AM05 predicts that Mg3Hf3Cu3ZnIn2 in Imm2, orthorhombic (remark: doubtful: it includes the strain energy of another functional's geometry) has an energy of mixing from MgHfCuZn and MgHfCuIn in the F-43m structure of -6.897 meV/atom.